Simulation summary

DFT-PBEsol gives a (010) film of MoRuNi (about 8 Å thick (on the ordered crystal's own axes), with Cu for the outermost Ni) a work function of 4.89 eV.
DFT-PBEsol gives a (100) slab of Tm2Ni2Al (space group Immm, orthorhombic) (4.1 Å slab) a density of states within about 0.2 eV of the Fermi level of 3.637 states/eV per atom, a spin polarisation near the Fermi level of -86.44 % and a largest spin moment on one atom of 1.314 μB.
DFT-r2SCAN predicts that vanadium at the Mo position in BaMoO4 (space group I4_1/amd, tetragonal) (1/8 substitution) has a theoretical widest gap near the Fermi level of 3.714 eV and a theoretical gap between filled and empty levels of 0.324 eV. As measured, undoped BaMoO4 (scheelite, I41/a) has an optical gap of 4.47 eV (powder, ball-milled 30 min at 850 rpm, crystallite size 27 nm, UV-Vis absorption).
DFT-HSE06 gives MgPdGa (space group P-62m, hexagonal) a density of states within about 0.2 eV of the Fermi level of 0.280 states/eV per atom.
DFT-PBEsol gives Zr5RuCo4 (space group P4/mmm, tetragonal) an elastic constant C33 of 207.2 GPa, an elastic constant C44 of 43.91 GPa, a largest spin moment on one atom of 0.000 μB, a Poisson's ratio (Hill average) of 0.352, a longitudinal speed of sound in a polycrystal of 5.042 km/s and a transverse speed of sound in a polycrystal of 2.406 km/s.
r²SCAN+D3(BJ) gives a (101) slab of TaAu (space group P4/mmm, tetragonal) (11.8 Å slab) a work function of 4.69 eV.
DFT-r2SCAN gives the point defect Pd_Zn (site 3 of 3) in 6H-ZnS (1/18 substitution) a lattice constant a of 3.820 Å, a lattice constant c of 18.64 Å, a mean distance from the doped site to its 4 nearest neighbours of 2.389 Å and a change in volume per atom of 0.343 %.
DFT-HSE06 gives Sc7TaAg4Zn4 (space group C2/m) (far pair) a density of states within about 0.4 eV of the Fermi level of 0.572 states/eV per atom.
PET-OMAD-S (machine-learned potential) predicts that Mg4Pt3 (space group R-3m, rhombohedral) has a lowest optical phonon at the zone centre (negative if imaginary) of 64.12 cm⁻¹.
DFT-PBEsol predicts that As substituting for Ge in ScGe (space group C2/c) (1 in 14) has a density of states within about 0.4 eV of the Fermi level of 0.496 states/eV per atom.
DFT-r2SCAN gives the point defect In_Sn (site 2 of 3) in Pb3Sn3SSe5 (space group P3m1, trigonal) (1/12 substitution) (remark: doubtful) a substitution energy of -0.05 eV.
DFT-PBEsol gives InGeBr3 (space group R-3, rhombohedral) a lattice constant a of 7.140 Å, a lattice constant c of 22.18 Å, a density of 4.346 g/cm³, a mean distance to the nearest neighbour of 2.839 Å and a shortest distance between two atoms of 2.760 Å.